First-principles data

With r²SCAN, we obtain for Sc2Pt4GaGe (space group P4/mmm) a ratio of the second-greatest to the greatest of the three principal plasma energies of 0.97, a share of sunlight that a flat surface absorbs of 38 %, a transmittance of daylight through a film 10 nm thick of 24 %, a plasmonic quality −ε1/ε2 at 633 nm of 0.10, a reflectance at 633 nm of 58 % and a contrast of the reflectance between polarisations at 633 nm of 31 points.
Calculations on NdPdCl (space group P-3m1) with r²SCAN+rVV10 yield a formation energy of -1.57 eV per atom.
With r²SCAN+rVV10, we obtain for cubic Li2HgBi (space group Fm-3m, #225) a spin polarisation of the current, negative for the minority spin of 0.00 %, a root-mean-square Fermi velocity of 12.39 10⁵ m/s, a lowest plasma frequency of any direction of 6.67 eV, a resistivity times mean free path of 13.9 10⁻¹⁶ Ω m², a resistivity times mean free path, along the best axis of 13.9 10⁻¹⁶ Ω m² and a resistivity times mean free path, along the worst axis of 13.9 10⁻¹⁶ Ω m².
With r²SCAN+U, we obtain for monoclinic MnCrF5 (space group C2/c, #15) a density of 3.75 g/cm³ and an energy above competing phases of 23 meV/atom. In experiments on MnCrF5 (orthorhombic), the density is 3.73 g/cm³ (X-ray density).
With r²SCAN, we obtain for the (10-11) surface of skutterudite Sn3Ir2S3 (space group R-3) a surface energy of 1.09 J/m².
Calculations on cubic MgIn5O8 (space group F-43m, #216) with r²SCAN yield a lowest plasma frequency of any direction of 2.89 eV, a highest plasma frequency of any direction of 2.89 eV, a plasma frequency along a of 2.89 eV, a plasma frequency along b of 2.89 eV, a plasma frequency along c of 2.89 eV and a root-mean-square Fermi velocity of 7.07 10⁵ m/s.
With r²SCAN, we obtain for monoclinic La5Pt2 (space group C2/c, #15) (remark: the magnetic order is undecided) a magnetic moment of 0.07 μB per atom.
Calculations on orthorhombic Sr3Sn4 (space group Cmcm, #63) with r²SCAN yield a root-mean-square Fermi velocity of 3.86 10⁵ m/s, a plasma frequency along a of 2.79 eV, a plasma frequency along b of 1.56 eV and a plasma frequency along c of 2.20 eV.
With GGA-PBEsol, we obtain for CsCl-type MgRh a bulk modulus of 128 GPa.
Calculations on tetragonal ZrS (space group P4/nmm, #129) with r²SCAN yield a formation energy of -1.67 eV per atom.
With r²SCAN, we obtain for Mg2Pd5Te (space group Pbam) a ratio of the second-greatest to the greatest of the three principal plasma energies of 1, a share of sunlight that a flat surface absorbs of 39 %, a transmittance of daylight through a film 10 nm thick of 25 %, a plasmonic quality −ε1/ε2 at 633 nm of 0.26, a reflectance at 633 nm of 60 % and a contrast of the reflectance between polarisations at 633 nm of 8 points.
With r²SCAN, we obtain for tetragonal Mo3Si4 (space group I4/mmm, #139) a density of 6.94 g/cm³, an energy above competing phases of 34 meV/atom, a cohesive energy of 5.48 eV/atom and a states at Fermi level of 0.24 per eV per atom.
With r²SCAN, we obtain for the (100) surface of Li4Ca3Si2N6 (space group C2/m) a surface energy of 1.33 J/m².
With DD-RSH-CAM with spin-orbit coupling, we obtain for rhombohedral Ga7Te10 (space group R32, #155) a calculated band gap of 1.61 eV.
With r²SCAN, we obtain for cubic ordered Mg0.25Zn0.75S (space group P-43m, #215) a density of 3.57 g/cm³, an energy above competing phases of 18 meV/atom and a cohesive energy of 3.37 eV/atom.
With r²SCAN+rVV10, we obtain for orthorhombic RbTlTiO3 (space group Pnma, #62) a volume of 19.5 Å³ per atom.